Simulation summary

With HSE06 ΔSCF on r2SCAN+rVV10 geometries, we obtain for a C atom (bonded to 3 F and C; C-F 1.32 to 1.37 Å, C-C 1.54 Å) of intact adsorbed hexafluoroacetylacetone (enol) on bare MgO(100) (coverage 0.71 per nm²) (remark: not checked against measurements; at best metastable, as a reacted form is lower; a bond of the surface opens; less sure, as electrons probably drifted into a level that the hole pulls down) a C 1s core-level shift (CLS) referenced to C in gas-phase hfacH bound to 3 F and C with bond lengths to heavy atoms of 1.32, 1.34, 1.35 and 1.54 Å of -1.98 eV.